compound, case, method, remark, most stable defect charge state with the Fermi energy at the amorphous ZrO2 valence-band edge [e], thermodynamically stable charge state for EF at the a-ZrO2 CBM [e]
O-vacancy defect near the interface of an amorphous ZrO2 film on amorphous Al2O3, "interface 2, depth 1.1 Å into a-Al2O3, CN(Al) = 2, CN(Zr) = 1", HSE06, one site in one model; shallow levels aren't counted; a lower structure may be missing, 2, 0.00
O-vacancy defect near the interface of an amorphous ZrO2 film on amorphous SiO2, "within a-ZrO2, 2.7 Å beyond interface 1, first shell of 3 Zr", TASK, one site in one model; shallow levels aren't counted; includes a wider rearrangement of the stack; a lower structure may be missing, 2, 0.00